First-principles data

ordered In0.25Ga0.75Se (space group Pm-3m) by HISS (remark: doubtful) -> energy of mixing from InSe and GaSe in the Fm-3m structure 11.21 meV/atom